First-principles data

Al (aluminum)
functional: TASK
remark: not checked against measurements
total Fermi surface area, summed over both spins: 50.5 Å⁻²
Fermi velocity averaged over the Fermi surface: 18.4 ×10⁵ m/s
Fermi-level DOS per atom: 0.278 states/(eV atom)

clean NiAl(110), surface Ni atom (bonded to 6 Al and 4 Ni, and to Cl of the adsorbate; 0.2 Å below the adsorbate-free surface's top heavy atom; one of 2 alike) beside reacted MoOCl4 (split into Cl3MoO (on Al and Ni) and Cl (on Al and Ni)), coverage = 1.08/nm2
functional: r2SCAN on r2SCAN+rVV10 geometries
remark: other products may be lower
Q_Bader of Ni (ground state): -1.33 e
Bader charge of Ni with the core hole (hole charge included): -0.60 e
initial-state Ni 2p3/2 CLS range over like atoms (max − min): 0.12 eV

bare anatase TiO2(101), reaction Ti(acac)4* + 4 H* (on O) → Ti vacancy holding 4 H + Ti(acac)4(g) at a top Ti atom (originally bonded to 5 O), 1.55 nm² cell
functional: HSE06-D3(BJ)//r2SCAN+rVV10
remark: not checked against measurements; crowded by its periodic images
etch product desorption energy: 3.88 eV

clean, unfunctionalized surface of amorphous HfO2, MoCl5 adsorbed on a full inhibitor layer of (dimethylamino)trimethylsilane (bound by SiMe3(NMe2) → SiC3H9* + C2H6N*; 0.8 per nm²), slab cell with a surface area of 1.19 nm²
functional: transition-state theory on rev-vdW-DF2//r2SCAN+rVV10
remark: not checked against measurements; one patch of a glass that a learned potential made; with estimated vibrations
activation energy for molecular desorption from the Arrhenius equation at 400 °C: 2.54 eV
decadic logarithm of the molecular desorption rate constant in s⁻¹ at 250 °C: -7.7
decadic logarithm of the molecular desorption rate constant in s⁻¹ at 400 °C: -2.2
decadic logarithm of the molecular desorption rate constant in s⁻¹ at 550 °C: 1.2

Al/Co-terminated CoAl(110) with F in a subsurface interstitial position, 1.5 F/nm², most stable site at depth ≤ 2.15 Å
functional: BEEF-vdW on rescaled rev-vdW-DF2 geometries
remark: the same calculation in rev-vdW-DF2 missed its lab check on pure metals
ΔE_abs(F) vs. HF(g) − ½ H2(g) (< 0 exothermic): 3.20 eV
energy relative to the F adatom: 4.11 eV

cubic RuAl (ruthenium aluminide) [Pm-3m, cubic], H bound to the Ru vacancy, H in 1-fold Ru coordination
functional: r2SCAN
remark: not checked against measurements
interstitial H–vacancy binding energy without zero-point correction (positive = attractive): 0.54 eV
ZPE-corrected binding energy of interstitial hydrogen to the vacancy (positive for attraction): 0.60 eV

thermal ALD of RuSi on Ru/Si-terminated CsCl-type RuSi(110) from Ru(chd)(CO)3, then SiH2I2, doses: 10 Pa for 2 s then 100 Pa for 10 s, with 5 s purges, chd: 1,3-cyclohexadiene
functional: a mean-field microkinetic model on r2SCAN+rVV10//rev-vdW-DF2 (worse than guessing on published processes)
remark: this model missed its lab check; growth from the precursor alone may be false; the model has no sink for the precursor's carbon, so any that stays limits growth; some by-products' volatility is assumed; no growth of RuSi, with solid SiC favoured; that may be false, as this functional puts deposition too far uphill
net Ru atom uptake per ALD cycle at 200 °C: 0.00 atoms/nm²
net Si atom uptake per ALD cycle at 200 °C: 0.00 atoms/nm²
net Ru atom uptake per ALD cycle at 300 °C: 0.00 atoms/nm²
net Si atom uptake per ALD cycle at 300 °C: 0.00 atoms/nm²

LaPd [Cmcm]
functional: r2SCAN + SOC
remark: not checked against measurements
square of the intraband plasma energy along the a axis: 22.3 eV²
squared Drude plasma frequency (ħω_p)² along b: 16.6 eV²
cc component of the squared intraband plasma frequency, (ħω_p,cc)²: 29.7 eV²

InGaZnO4 in the amorphous state, O atom (bonded to 2 In and 1 Ga; 3.83 Å from the defect) at interstitial H (charge -1; as H on metal; nearest metals Zn at 1.7 Å, Ga at 1.7 Å, Ga at 3.1 Å, In at 3.4 Å and In at 3.4 Å)
functional: r2SCAN
remark: not checked against measurements; a learned potential made the glass; usually not the lowest form at this charge; includes a lasting rearrangement of the glass; without the cell's charged background, about 0.2 eV higher per unit of positive charge; with the core hole its sign may differ
initial-state chemical shift of the O 1s binding energy from its mean in the defect-free film: -0.14 eV
initial-state O 1s core-level shift (CLS) from the same atom's binding energy in the pristine structure: -0.07 eV

Hf2Si2O5N2 in the amorphous state, reaction Si-N + HF → Si-F + H-N of one molecule with one Si-N bond, at one 1.7 Å bond picked as typical, with the attacked Si bonded to 2 O and 2 N, and the leaving N to 3 Si at angles of 122° and 123° to the bond, in the product
functional: r2SCAN+rVV10
remark: a learned potential made the glass; the attacked bond doesn't fully break
Bader charge on Si at the site of attack: 3.20 e
AIM charge on the departing nitrogen atom: -2.03 e
net atomic charge of the molecule's F from Bader analysis: -0.88 e
net atomic charge of the transferred H from Bader analysis: 0.47 e

low-cristobalite SiO2(101) carrying 4.9 single (Q³) SiOH groups per 100 Å², reaction O-SiH3* + H → O-SiH2* + H2 (hydrogen abstraction by a radical; following O-H* + SiH3(NiPr2) → O-SiH3* + HNiPr2; the grafted Si is bonded to one O of the surface), lateral cell size 1.63 nm²
functional: r2SCAN+rVV10
highest occupied level of the slab relative to the vacuum level after the reaction and removal of any gaseous product: -5.64 eV
slab LUMO energy relative to vacuum after the reaction step (any gaseous product removed): -3.16 eV
change in outward dipole moment per cell from the pre-reaction to the post-reaction surface (any gaseous product removed): -0.03 e Å

uncovered (0001) face of ruthenium, C atom (in C12H10Mo; bonded to H, 2 C and Mo, and to Ru of the surface) of reacted Mo(C6H6)2 (split into C12H10Mo (on Ru) and 2 × H (on Ru)), coverage = 0.99/nm2
functional: r2SCAN ΔSCF on r2SCAN+rVV10 geometries
remark: not checked against measurements; other products may be lower
core-level C 1s binding-energy shift (relative to C bonded to H, 2 C and Mo in gaseous Mo(C6H6)2, after adding the adsorbate-free surface's work function): -0.78 eV
initial-state part of the C 1s shift (relative to C bonded to H, 2 C and Mo in gaseous Mo(C6H6)2, after adding the adsorbate-free surface's work function): 1.78 eV
final-state (screening) part of the C 1s shift (relative to C bonded to H, 2 C and Mo in gaseous Mo(C6H6)2, after adding the adsorbate-free surface's work function): -2.56 eV